Calculated properties

RuRb$_{4}$O$_{4}$ (C2/m), [100], [010] shear strain component = +2.25% by DFT (r2SCAN) (remark: without LO-TO splitting) => top optical phonon 691 cm⁻¹
ScYS3 (R3c) by DFT-PBEsol => mean electron mass 1.04 electron masses
Ti$_{4}$ScHf$_{3}$P$_{4}$ (I4mm) by DFT (r2SCAN) => volume 16.1 Å³ per atom
Zr$_{3}$S$_{3}$Se$_{2}$Te (P3m1), -1.6% (0001) biaxial strain by r²SCAN+D3(BJ)+SOC => density of states within about 0.2 eV of the Fermi level 0.176 states/eV per atom, energy relative to the unstrained cell 4.994 meV/atom, mean in-plane stress, positive in tension -2.112 GPa
PdWHf$_{2}$ (P4/mmm), +3% strain applied along the [110] axis by DFT-PBEsol (remark: without LO-TO splitting) => top optical phonon 169 cm⁻¹
CsKPdGe2 (P-6m2), -1% biaxial strain in the (10-10) plane by B3LYP => energy relative to the unstrained cell 1.995 meV/atom, mean in-plane stress, positive in tension -0.713 GPa
Al$_{3}$Ir$_{2}$Rh (P4/mmm), keeping the RhNi$_{2}$Al$_{3}$ lattice by DFT (r2SCAN) => resistivity from phonons at 300 K (in the basal plane) 4.317 μΩ cm, resistivity from phonons at 300 K (along c) 3.950 μΩ cm, electron-phonon coupling constant λ 0.125, electrons' mean free path at 300 K 92.95 nm
Ag$_{3}$Cu (P$\bar{6}$m2) by PET-OMat-S (machine-learned potential) => shear modulus (Hill average) 25.49 GPa, Young's modulus (Hill average) 70.24 GPa, elastic constant C11 128.9 GPa, elastic constant C12 89.07 GPa, elastic constant C13 67.98 GPa, elastic constant C33 152.1 GPa
CaRbAt$_{3}$ (P6$_{3}$/mmc) by HLE17 => hole mass (harmonic mean over directions) 1.179 m_e
TiSnSi$_{2}$O$_{7}$ (C2), keeping the SnZrSi$_{2}$O$_{7}$ lattice by DFT (r2SCAN) => mean distance to the nearest neighbour 1.729 Å, mean distance from the Ti site to its 6 nearest neighbours 2.046 Å
Ga$_{2}$Al$_{2}$GeAs$_{2}$Se (C2) by MACE-MPA-0+D3(BJ) (machine-learned potential) => transverse speed of sound in a polycrystal 2.543 km/s, elastic Debye temperature 297.5 K
CdCu$_{2}$SiS$_{4}$ (I$\bar{4}$2m) by hybrid DFT (HSE06) => computed band gap 2.30 eV [experiment: CdCu2SiS4 (orthorhombic, Pmn21): band gap = 2.45 eV]
Ag$_{2}$Na$_{2}$SeTe (P$\bar{6}$m2) by N12 => computed band gap 0.00 eV
NiPt$_{2}$Fe$_{3}$ (P4/mmm) by DFT-PBEsol => net moment 1.60 μB per atom
GaAgPdHf (F$\bar{4}$3m) by hybrid DFT (HSE06) (remark: without LO-TO splitting) => top optical phonon 147 cm⁻¹
Pd2CuAl (Cmmm) by r²SCAN+SOC => computed band gap 0.00 eV